{"formula": "HNMe2 adsorbed on Ge(100)-(2×1), with one H on each dimer atom", "case": "coverage 0.78 per nm², intact", "xc": "HSE06-D3//r2SCAN+rVV10", "remark": "not checked against measurements", "E_slab+ads − E_slab − E_ads,free [eV]": -0.34}
{"formula": "CO adsorbed on the bare (110) facet of W", "case": "0.88 intact molecules per nm²", "xc": "r2SCAN+rVV10", "remark": "this method missed its lab check", "E_slab+ads − E_slab − E_ads,free [eV]": -2.31}
{"formula": "Rh(CH2CHCH2)3 adsorbed on the Rh(111) surface precovered with 1.9 × 10^14 CH2CHCH2/cm²", "case": "supercell area of 1.57 nm²", "xc": "RPBE//rev-vdW-DF2", "remark": "the same calculation in rev-vdW-DF2 missed its lab check on clean surfaces", "chemisorption or physisorption energy (negative if bound) [eV]": 0.44}
{"formula": "BuSH adsorbed on amorphous SiO2 with 2.1 OSiMe3 and 2.1 OH per nm²", "case": "0.69 intact molecules per nm²", "xc": "r2SCAN+rVV10", "remark": "not checked against measurements; one small patch, and a learned potential made the glass; the surface is metastable, as it has a lower form", "E_slab+ads − E_slab − E_ads,free [eV]": -0.66}
{"formula": "TaCl5 on an a-Al2O3 surface with an OH density of 7.2 nm⁻²", "case": "0.90 intact molecules per nm²", "xc": "RPBE-D3//r2SCAN+rVV10", "remark": "not checked against measurements; one small patch, and a learned potential made the glass; the surface is metastable, as it has a lower form; a bond of the surface opens", "E_slab+ads − E_slab − E_ads,free [eV]": -1.77}
{"formula": "atomic H adsorbed on Si(111), with one H on each top Si atom", "case": "coverage 0.87 per nm²", "xc": "ωB97M-V//r2SCAN+rVV10", "remark": "not checked against measurements; at best metastable, as a reacted form is lower in r2SCAN+rVV10; a bond of the surface opens", "E_slab+ads − E_slab − E_ads,free [eV]": -0.73, "adsorption energy per half H2 molecule consumed, free H2 as reference [eV]": 1.62}
{"formula": "TiCl4 on a GaN(10-10) slab terminated by one OH per top Ga atom and one H per top N atom", "case": "1.01 intact molecules per nm²", "xc": "r2SCAN+rVV10", "remark": "not checked against measurements", "E_slab+ads − E_slab − E_ads,free [eV]": -1.80}
{"formula": "O2 on a fluorinated bixbyite In2O3(111) slab with 3.4 F in bridging sites per nm²", "case": "0.56 intact molecules per nm²", "xc": "RPBE-D3//r2SCAN+rVV10", "remark": "not checked against measurements", "E_slab+ads − E_slab − E_ads,free [eV]": -0.14}
{"formula": "GeMe4 adsorbed on bare Cu(111)", "case": "1.14 intact molecules per nm²", "xc": "rev-vdW-DF2", "remark": "the same calculation in r2SCAN+rVV10 missed its lab check", "E_slab+ads − E_slab − E_ads,free [eV]": -0.37}
{"formula": "F adatom on Ir(111) precovered with 13.6 F atoms per nm²", "case": "supercell area of 1.03 nm²", "xc": "rev-vdW-DF2", "remark": "this method missed its lab check on clean surfaces", "chemisorption or physisorption energy (negative if bound) [eV]": -3.57, "adsorption energy difference from the bare surface (positive if weaker) [eV]": 0.07}
{"formula": "SiMe3(NHSiMe3) adsorbed on Si0.5Ge0.5(100)-(2×1), with one H on each dimer atom", "case": "0.82 intact molecules per nm²", "xc": "ωB97M-V//r2SCAN+rVV10", "remark": "not checked against measurements; one random arrangement of the alloy", "E_slab+ads − E_slab − E_ads,free [eV]": -0.61}
{"formula": "AlCl3 adsorbed on Al-terminated RuAl(100) precovered with 3.1 (Cp) per nm²", "case": "supercell area of 1.61 nm²", "xc": "r2SCAN+rVV10//rev-vdW-DF2", "remark": "the same calculation in rev-vdW-DF2 missed its lab check on clean surfaces; an adsorbed state may be short-lived", "chemisorption or physisorption energy (negative if bound) [eV]": -1.40}
{"formula": "CO2 on O-precovered Mo(110) (6.2 O/nm²)", "case": "supercell area of 1.12 nm²", "xc": "optB88-vdW//rev-vdW-DF2", "remark": "the same calculation in rev-vdW-DF2 missed its lab check on clean surfaces", "chemisorption or physisorption energy (negative if bound) [eV]": -0.89, "adsorption energy difference from the bare surface (positive if weaker) [eV]": 0.66}
{"formula": "TiCl4 over fluorinated rutile TiO2(110) bearing F at 5.2 nm⁻² in terminal and 5.2 nm⁻² in bridging sites", "case": "0.87 intact molecules per nm²", "xc": "RPA@PBEsol//r2SCAN+rVV10", "remark": "not checked against measurements; depends on the slab's thickness; the surface is metastable, as it has a lower form", "E_slab+ads − E_slab − E_ads,free [eV]": -0.29}
{"formula": "SiO adsorbed on Si-terminated IrSi(011) (axes b < a < c)", "xc": "optB88-vdW//rev-vdW-DF2", "remark": "the same calculation in rev-vdW-DF2 missed its lab check", "chemisorption or physisorption energy (negative if bound) [eV]": -3.15, "E_f [H2O(g)/SiH4(g)/H2(g) reference] [eV]": -1.92}
{"formula": "SiI3CH2CHCH2/NiSi(111) with mixed Ni/Si termination", "xc": "r2SCAN+rVV10//rev-vdW-DF2", "remark": "the same calculation in rev-vdW-DF2 missed its lab check", "chemisorption or physisorption energy (negative if bound) [eV]": -2.14, "formation energy relative to CH4(g), SiH4(g), HI(g) and H2(g) [eV]": -1.07}
{"formula": "tricarbonyl(2,3-dimethylbutadiene)ruthenium adsorbed on β-Si3N4(0001) with 6.0 F and 6.0 NH per nm²", "case": "0.67 intact molecules per nm²", "xc": "ωB97M-V//r2SCAN+rVV10", "remark": "not checked against measurements", "E_slab+ads − E_slab − E_ads,free [eV]": -0.66}
{"formula": "Co(acac)2 adsorbed on Al/Co-terminated CoAl(110) precovered with 4.4 C2H5 per nm²", "case": "1.6 nm² cell, acac: acetylacetonate", "xc": "optB88-vdW//rev-vdW-DF2", "remark": "the same calculation in rev-vdW-DF2 missed its lab check on clean surfaces", "chemisorption or physisorption energy (negative if bound) [eV]": -1.26}
{"formula": "GeH4 adsorbed on hydroxylated hexagonal La2O3(0001) with 10.0 OH per nm²", "case": "0.83 intact molecules per nm²", "xc": "rev-vdW-DF2//r2SCAN+rVV10", "remark": "not checked against measurements; one of several forms of this termination; the surface is metastable, as it has a lower form", "E_slab+ads − E_slab − E_ads,free [eV]": -0.26}
{"formula": "SiI4 adspecies on the Si termination of C54 TiSi2(111)", "xc": "rev-vdW-DF2", "remark": "this method missed its lab check", "chemisorption or physisorption energy (negative if bound) [eV]": -0.80, "E_f [HI(g)/SiH4(g)/H2(g) reference] [eV]": -3.46}
{"formula": "SiMe3Cl adsorbed on fluorinated rutile SnO2(110), with 4.7 terminal F and 4.7 bridging F per nm²", "case": "0.78 intact molecules per nm²", "xc": "RPBE-D3//r2SCAN+rVV10", "remark": "not checked against measurements; depends on the slab's thickness", "E_slab+ads − E_slab − E_ads,free [eV]": -0.45}
{"formula": "RuCpEt(CO)2 adsorbed on 4H-SiC(0001), with one OH on each top Si atom", "case": "1.02 intact molecules per nm²", "xc": "RPBE-D3//r2SCAN+rVV10", "remark": "not checked against measurements; an idealized termination", "E_slab+ads − E_slab − E_ads,free [eV]": -0.60}
{"formula": "CH3CN/CoSi(100) with mixed Co/Si termination", "xc": "rev-vdW-DF2", "remark": "this method missed its lab check", "chemisorption or physisorption energy (negative if bound) [eV]": -1.31, "E_f [CH4(g)/NH3(g)/H2(g) reference] [eV]": 2.09}
{"formula": "HfCl4 adsorbed on bare Ag(111)", "case": "coverage 0.87 per nm², intact", "xc": "r2SCAN+rVV10", "remark": "this method missed its lab check", "E_slab+ads − E_slab − E_ads,free [eV]": -0.74}